Simulation summary

At the GW (G₀W₀@HSE06) level, ordered InTe0.5Se0.5 (space group #156) shows a computed Eg^dir of 1.139 eV. At the sX-LDA level, C3I6 (space group P-1) (on the lattice of C3Br6) shows a computed Eg^dir of 0.889 eV.